Computed values

the study of a defect in DD-RSH-CAM (with r2SCAN's lattice and size correction) gives the point defect Va<sub>N</sub> in CuGaAlPN<sub>4</sub> (I-4) a depth of the defect donor level below the conduction band edge (DD-RSH-CAM functional) of 1.91 eV, a DD-RSH-CAM acceptor ionisation energy of the defect, measured from the valence band edge of 2.47 eV and a distance of the deepest charge transition level from the closer band edge, calculated with DD-RSH-CAM of 1.91 eV.